DFT results

(101)-oriented alpha-cristobalite SiO2 with 4.9 Q3 Si-OH surface sites per nm², band of the Hf-O stretch of O bonded to Hf and Ti (mixed with the Hf-O stretch of OH bonded to Hf; one mode per cell) at the reacting site after the step Hf-O-H* + Ti(OMe)4 → Hf-O-Ti(OMe)3* + MeOH (earlier: HfCl4 binds at O-H and loses Cl as HCl, then H2O replaces the grafted group's Cl with OH, releasing HCl (three times)), 1.6 nm² cell
functional: rev-vdW-DF2
remark: not checked against measurements; the product may have lower forms; less sure, as it couples to atoms that were held
out-of-plane IR intensity per cell: 21 km/mol